DFT results

We ran r²SCAN on CaIn2SnO6 (No. 146) and found that its average self-force constant of Ca is 157 N/m, its average self-force constant of In is 254 N/m, its average self-force constant of Sn is 402 N/m and its average self-force constant of O is 189 N/m. We ran r²SCAN on TbPtSb (F-43m) and found that its average self-force constant of Tb is 160 N/m, its average self-force constant of Pt is 106 N/m and its average self-force constant of Sb is 131 N/m. We ran r²SCAN on TmNbO4 (No. 15) and found that its average self-force constant of Tm is 219 N/m, its average self-force constant of Nb is 598 N/m and its average self-force constant of O is 229 N/m. We ran r2SCAN+rVV10 on In2GeS (No. 122) and found that its average self-force constant of In is 119 N/m, its average self-force constant of Ge is 163 N/m and its average self-force constant of S is 97 N/m. When RbV5S8 (No. 8) is calculated with r²SCAN, the average self-force constant of Rb is 36 N/m, the average self-force constant of V is 158 N/m and the average self-force constant of S is 141 N/m. When Heusler CeCu2In is calculated with r²SCAN, the average self-force constant of Ce is 136 N/m, the average self-force constant of Cu is 39 N/m and the average self-force constant of In is 81 N/m. When Na2H2P2O6·6H2O (C2/c) is calculated with r2SCAN+rVV10, the average self-force constant of Na is 64 N/m, the average self-force constant of H is 253 N/m, the average self-force constant of P is 925 N/m and the average self-force constant of O is 458 N/m. When kilchoanite (Ca3Si2O7) is calculated with r²SCAN, the average self-force constant of Ca is 139 N/m, the average self-force constant of Si is 741 N/m and the average self-force constant of O is 284 N/m.